Calculated properties

Formula	Space group	Functional	Lowest optical phonon at the zone centre (negative if imaginary) [cm⁻¹]
Y5AgIn4	P4/mmm	PET-OMat-S (machine-learned potential)	40.15